Computed values

* SSeTe2Zr2 (P3m1), uniaxially strained by -2% along [1-100]: optB88-vdW (remark: doubtful) density of states within about 0.2 eV of the Fermi level 0.226 states/eV per atom
* CdTe (P63/mmc): PET-OMAD-S (machine-learned potential) shear modulus (Hill average) 7.02 GPa, Young's modulus (Hill average) 20.17 GPa, elastic constant C11 66.34 GPa, elastic constant C12 44.45 GPa, elastic constant C13 44.40 GPa, elastic constant C33 74.19 GPa [lab value: CdTe (F-43m): shear modulus = 14.2 GPa; CdTe (zincblende, F-43m): Young's modulus = 37 GPa]
* Al2GaIn3N6 (Cm), biaxially strained by -2.4% in the (001) plane: rev-vdW-DF2 hole mass (harmonic mean over directions) 0.384 m_e
* ordered In0.5Ga0.5Sb (P3m1): LDA (remark: doubtful) shear modulus (Hill average) 25.56 GPa, Young's modulus (Hill average) 65.44 GPa, elastic constant C11 84.27 GPa, elastic constant C12 34.25 GPa, elastic constant C13 26.31 GPa, elastic constant C33 105.0 GPa
* ClHRb2 (P4/mbm): GGA-PBE density 2.892 g/cm³, mean distance to the nearest neighbour 3.063 Å, lattice constant a 7.823 Å, lattice constant c 3.892 Å, mean distance from the Rb site to its 2 nearest neighbours 2.942 Å
* As2BaCoFe (I-4m2): MACE-MPA-0 (machine-learned potential) volume 19.8 Å³ per atom
* Hg2MgSeTe2 (P3m1): PET-MAD-S 1.6 (machine-learned potential) shear modulus (Hill average) 8.97 GPa, Young's modulus (Hill average) 25.03 GPa, elastic constant C11 58.67 GPa, elastic constant C12 30.49 GPa, elastic constant C13 28.93 GPa, elastic constant C33 62.67 GPa
* BiLi2NbO6 (R-3), under 2 GPa pressure: HSE06@PBE calculated band gap 2.83 eV